Crystal	Symmetry	experiment	Theory	Remark	Result
La3Ru2Ge3	Cmcm	-	r2SCAN meta-GGA	-	root-mean-square Fermi velocity 2.09 10⁵ m/s
Suzuki-type Li6MgBr8	-	-	DD-RSH-CAM with spin-orbit coupling	-	calculated excess of the least direct gap over the band gap by DD-RSH-CAM 0.00 eV
ThNCl	P4/nmm	-	r2SCAN+rVV10, averaged at 300 K	-	mean hole mass 1.19 mₑ
ZnV2MoO9	P4/n	-	r2SCAN meta-GGA	-	formation energy -2.18 eV/atom
CsMgH3	R-3m	-	r2SCAN meta-GGA	-	formation energy -0.34 eV/atom
AgMoO2(AsO4)	Pbca	-	r2SCAN meta-GGA	-	formation energy -1.43 eV/atom
Ba3ZrSb2O9	P3m1	-	r2SCAN meta-GGA	-	volume 15.2 Å³/atom
Li2SnAs2	I-42d	-	r2SCAN meta-GGA	-	density 4.06 g/cm³; energy above competing phases -6 meV/atom; cohesive energy 2.93 eV/atom
TbPO4	Cmcm	-	HSE06 hybrid DFT	4f levels left out	calculated least direct gap 8.20 eV
rubidium magnesium trichloride	Pm-3m	-	time-dependent r2SCAN	-	main peak of electron energy loss by TDDFT 22.8 eV
YSb2O4I	P4/mmm	-	r2SCAN meta-GGA	-	formation energy -2.06 eV/atom
NaI3Br3	P1	-	HSE06 hybrid DFT	-	calculated least direct gap 1.93 eV
cubic perovskite CsHgF3	Pm-3m	-	r2SCAN meta-GGA	-	calculated band gap 1.23 eV
Li3NiNCl	Imm2	-	r2SCAN meta-GGA	-	largest atomic moment 0.05 μB; magnetisation 0.01 T; size of the spin polarisation at Fermi level 2 %
gallium orthophosphate	I-4	GaPO4 (cristobalite type): refractive index 1.56 (at 589 nm)	r2SCAN, of the electrons alone, at long wavelengths	-	birefringence 0.014; refractive index 1.553
AlPS4	I-4	-	r2SCAN+rVV10	-	density 2.33 g/cm³; energy above competing phases -15 meV/atom; cohesive energy 3.95 eV/atom